Computed values

| Crystal | Space group | Theory | Result |
|---|---|---|---|
| Sr5Zn5Ga2 | C2/m | DFT (r2SCAN) | number of 3d electrons per zinc atom in filled states 10; centroid of the occupied Zn 3d PDOS (EF = 0) -7.25 eV; number of 4s electrons per gallium atom in filled states 1.7; centroid of the occupied Ga 4s PDOS (EF = 0) -5.94 eV; number of 4p electrons per gallium atom in filled states 3.6; centroid of the occupied Ga 4p PDOS (EF = 0) -1.58 eV |
| C12H44N4O16P4 | P-1 | r2SCAN+rVV10 | number of 2p electrons per carbon atom in filled states 3.1; VBM-referenced center of mass of the occupied C 2p partial DOS -4.19 eV; number of 1s electrons per hydrogen atom in filled states 0.6; VBM-referenced center of mass of the occupied H 1s partial DOS -4.78 eV; number of 3p electrons per phosphorus atom in filled states 1.2; VBM-referenced center of mass of the occupied P 3p partial DOS -5.17 eV |